{"compound": "Ta₃WN₄", "space_group": "Imm2", "system": "+2% biaxial strain parallel to (010)", "method": "DFT (r2SCAN)", "lattice parameter a [Å]": 2.989, "lattice parameter b [Å]": 11.41, "unit-cell parameter c [Å]": 5.159, "crystallographic density Dx [g/cm3]": 14.78, "avg. NN distance rNN [Å]": 2.230, "shortest Ta nearest-neighbour distance [Å]": 2.224}
{"compound": "TaSiC₂", "space_group": "R3m", "method": "DFT (PBE)", "lattice parameter a [Å]": 3.214, "unit-cell parameter c [Å]": 16.70, "crystallographic density Dx [g/cm3]": 7.773, "avg. NN distance rNN [Å]": 1.971}
{"compound": "Ti₂AlC MAX phase", "space_group": "P6₃/mmc", "method": "DFT (r2SCAN)", "lattice parameter a [Å]": 3.058, "unit-cell parameter c [Å]": 13.71, "crystallographic density Dx [g/cm3]": 4.031, "avg. NN distance rNN [Å]": 2.300, "measured": "a = 3.06, c = 13.62 Å (H phase, Cr2AlC type), density 4 g/cm³ (polycrystal, 298 K)"}
{"compound": "HfZr₂Nb₂N₅", "space_group": "R3m", "system": "+0.8% biaxial strain parallel to (0001)", "method": "DFT (r2SCAN)", "lattice parameter a [Å]": 3.212, "unit-cell parameter c [Å]": 38.64, "crystallographic density Dx [g/cm3]": 8.902, "avg. NN distance rNN [Å]": 2.242, "εzz (z normal to the (0001) plane) [%]": -0.806}
{"compound": "SiO₂", "space_group": "Ima2", "system": "+1.5% biaxial strain parallel to (100)", "method": "DFT (PBEsol)", "lattice parameter a [Å]": 9.736, "lattice parameter b [Å]": 8.699, "unit-cell parameter c [Å]": 5.200, "crystallographic density Dx [g/cm3]": 1.813, "avg. NN distance rNN [Å]": 1.614, "shortest O nearest-neighbour distance [Å]": 1.608, "measured": "unstrained SiO2 (hexagonal quartz-like): density 2.65 g/cm³"}
{"compound": "ordered W₀.₅Mo₀.₅O₂", "space_group": "Cmmm", "method": "DFT (PBE)", "lattice parameter a [Å]": 7.012, "lattice parameter b [Å]": 7.044, "unit-cell parameter c [Å]": 2.719, "crystallographic density Dx [g/cm3]": 8.503, "avg. NN distance rNN [Å]": 1.979}
{"compound": "Bi2AuCuS4", "space_group": "Pm", "system": "+0.75% biaxial strain in the (001) plane", "method": "DFT (PBEsol)", "lattice parameter a [Å]": 6.433, "lattice parameter b [Å]": 4.031, "unit-cell parameter c [Å]": 6.927, "crystallographic density Dx [g/cm3]": 7.458, "avg. NN distance rNN [Å]": 2.459, "shortest Bi nearest-neighbour distance [Å]": 2.741}
{"compound": "Ba₂PbTiO₆", "space_group": "P4/mmm", "system": "external pressure of 8 GPa", "method": "DFT (PBEsol)", "lattice parameter a [Å]": 4.077, "unit-cell parameter c [Å]": 8.095, "crystallographic density Dx [g/cm3]": 7.724, "avg. NN distance rNN [Å]": 2.144, "mean distance d_avg of the 6 nearest atoms from the Pb site [Å]": 2.080}
{"compound": "Ga₄PBi₂Sb", "space_group": "I4̄2m", "system": "external pressure of 1.5 GPa", "method": "DFT (PBEsol)", "lattice parameter a [Å]": 5.976, "unit-cell parameter c [Å]": 12.01, "crystallographic density Dx [g/cm3]": 6.578, "avg. NN distance rNN [Å]": 2.487, "shortest Bi nearest-neighbour distance [Å]": 2.674, "largest Bi–ligand distance in the first coordination shell [Å]": 2.674}
{"compound": "Nb₄CN₂", "space_group": "I4/mmm", "method": "DFT (r2SCAN)", "lattice parameter a [Å]": 4.421, "unit-cell parameter c [Å]": 8.704, "crystallographic density Dx [g/cm3]": 8.035, "avg. NN distance rNN [Å]": 2.150, "shortest N nearest-neighbour distance [Å]": 2.176, "largest N–ligand distance in the first coordination shell [Å]": 2.211}
{"compound": "Cr₂Te₃", "space_group": "R3̄", "system": "+3.6% axial strain in the [0001] direction", "method": "DFT (LDA)", "lattice parameter a [Å]": 6.570, "unit-cell parameter c [Å]": 17.72, "crystallographic density Dx [g/cm3]": 7.322, "avg. NN distance rNN [Å]": 2.652, "shortest Te nearest-neighbour distance [Å]": 2.647, "largest Te–ligand distance in the first coordination shell [Å]": 2.670, "measured": "unstrained Cr2Te3 (P-31c): density 7 g/cm³"}
{"compound": "ordered W₀.₅Mo₀.₅Se₂", "system": "free-standing 2D crystal", "method": "DFT (r2SCAN)", "lattice parameter a [Å]": 3.301, "lattice parameter b [Å]": 5.938, "avg. NN distance rNN [Å]": 2.544, "out-of-plane distance between the outermost atoms [Å]": 3.734}